Q: What does r2SCAN+rVV10 give for the reaction C6H18NSi2* + H2O → SiMe3(NHSiMe3) + OH* at a full inhibitor layer of hexamethyldisilazane (bound by SiMe3(NHSiMe3) → Si2C6H18N* + ½ H2; 2.0 per nm²) on W(110) (clean surface) (1.48 nm² periodic slab model) (remark: this method missed its lab check on layers' densities and losses; some of the layer's molecules broke further as it was packed)?
A: The reaction energy from the separated reactants to the adsorbed products is -0.86 eV, the ΔE, separated reactants → separated products is 0.10 eV, the reaction energy from the separated reactants to the separated products, with the surface annealed is -0.28 eV and the product desorption energy is 0.96 eV.